Calculated properties

Compound, Symmetry, Case, Functional, Remark, Result
"initially bare Si(100), with buckled dimers (p(2×2)), after adding 10.2 Cl per nm²", -, "one impact of a neutral 35 eV Ar atom, incident along the normal, aimed at a point 0.1 Å from the middle of the widest gap between the top atoms, on a line that passes 0.29 Å from Cl 1.1 Å below the top and 0.60 Å from Si 3.0 Å below the top, slab at 0 K, at the moment of the greatest force on the projectile", RPBE on r2SCAN geometries, "not checked against measurements; one trajectory, not a mean", E_pot relative to the resting slab plus the isolated projectile 18.18 eV
amorphous In-Ga mixed oxide with a molar In-to-Ga ratio of 2:1, -, "In atom (bonded to 5 O; to 6 O without the defect; 2.34 Å from the defect) at an O vacancy (charge +2; the missing O was bonded to 3 In; nearest metals In at 2.2 Å, In at 2.3 Å, In at 2.5 Å, In at 3.4 Å and In at 3.4 Å)", HSE06 on r2SCAN geometries, "such values missed their lab check, which had only other elements; a learned potential made the glass", ¹¹⁵In NQCC (C_Q) 85 MHz
transition state of the gas-phase silylation Ir(acac)(CO)2 + Si2Cl6 → Ir(SiCl3)(CO)2 + SiCl3OC(CH3)(CHC(CH3)(O)), -, singlet path; acac: acetylacetonate, ωB97X-D3(BJ), -, bond-forming Si···O distance 1.68 Å; Mayer bond order between the bond-forming Si and O atoms 1.08
bimolecular gas-phase exchange GaH(C2H5)2 + SiH4 → GaH2(C2H5) + SiH3CH2CH3, -, -, r2SCAN-D4//ωB97X-D3(BJ), not checked against measurements, enthalpy of the singlet transition state relative to the separated reactants at 298 K 92.8 kJ mol⁻¹
one additional N atom incorporated in an amorphous Ta50N32O18 matrix, -, "in one cell, at the highest saddle of the easiest endless path, with nearby atoms Ta 2.01, Ta 2.02, Ta 2.10 Å away, without zero-point energy", r²SCAN, "not checked against measurements; a cell of the glass isn't fully settled; the settled glass's own saddles weren't calculated, which makes the barrier unsure; a most stable site has a host atom moved to another place, and a lower one may have been missed; exchange with the host's own atoms wasn't searched, and may be easier; for H in metallic glasses such barriers are mostly above the measured ones; a learned potential made the glass", diffusivity activation energy (Ea) 2.72 eV
4H-SiC, P63mc, "interstitial Pt, 4H polytype, neutral, 1e20 defects/cm³, averaged over directions", PBEsol (partly with r2SCAN force constants) + T-matrix and Boltzmann transport, "the same calculation in r2SCAN missed its lab check; from a small supercell, whose images affect the defect strongly", κL at 200 K 119 W m⁻¹ K⁻¹; κL at 400 K 76.6 W m⁻¹ K⁻¹; κL at 600 K 59.7 W m⁻¹ K⁻¹
β-Si3N4, P63/m, "C on Si's site next to Ge on Si's site, net spin 0 μB at charge 0 and 1 μB at charge -1, in a metastable form at charge 0", HISS + one-dimensional multiphonon theory with HSE06 coupling, "from an extrapolated curve; such values missed their lab check badly, and real capture can be far faster", "electron-capture cross section of the 0 charge state at 300 K, direct multiphonon process 2.1e-15 cm²"
reaction Rh(acac)(cod)* + O* → Rh(acac)* + cyclo[CH(O)CH2CH2CHCHCH2CH2CH]* on Rh(111) precovered with 7.6 O per nm², -, "1.57 nm² cell, acac: acetylacetonate, cod: 1,5-cyclooctadiene", r2SCAN+rVV10//rev-vdW-DF2, "the same calculation in rev-vdW-DF2 missed its lab check on clean surfaces' barriers; the layer rearranges into a higher form than its reference, and a lower one may exist; the layer has a lower arrangement that the search missed; the barrier may be too high, as the path starts above the reactants' lowest state; the search may have missed a lower arrangement of the layer; the barrier may be too low, as DFT didn't follow the whole path; DFT didn't follow the whole path; the slab's lower magnetic state isn't used", activation energy relative to the separately adsorbed reactants 3.94 eV
cubic rhodium aluminide, No. 221, "vacancy-mediated Co diffusion, on Al's site, paired with a vacancy of Al", optB86b-vdW on r2SCAN geometries, not checked against measurements; activation energies built on it missed their lab check, "migration energy for three-dimensional diffusion 2.44 eV; E_saddle,max (solute hops) − E_min (solute–vacancy pair) 2.44 eV"
clean AlN(10-10) surface, -, "Cl atom (in Cl2HSi; bonded to Si) of reacted SiHCl3 (split into Cl2HSi (on Al and N) and Cl (on Al)), coverage 1.08 per nm²", r2SCAN ΔSCF on r2SCAN+rVV10 geometries, not checked against measurements; other products may be lower, "EB(Cl 2p3/2) − EB(Cl 2p3/2, Cl bonded to Si in SiHCl3 gas) -1.78 eV; Cl 2p3/2 binding-energy shift excluding final-state relaxation, relative to Cl bound to Si in gaseous SiHCl3 -0.48 eV; final-state contribution to the Cl 2p3/2 core-level shift relative to Cl bonded to Si in gas-phase SiHCl3 -1.30 eV"
gaseous AlMe2(CF3), -, name: dimethyl(trifluoromethyl)aluminium, G0W0@ωB97X-D3(BJ)//ωB97X-D3(BJ), -, "binding energy of occupied level 1, counted from the highest, with levels of like energy grouped 10.9 eV"
hexagonal cobalt, No. 194, "A-B-A-B sequence of close-packed steps on the (0001)-oriented surface, unreconstructed, one layer high", RPBE on rescaled PBEsol geometries, the same calculation in r2SCAN+rVV10 missed its lab check, isolated-step energy per unit length (extrapolated from terrace widths of 4.3 to 10.6 Å) 156.1 meV/Å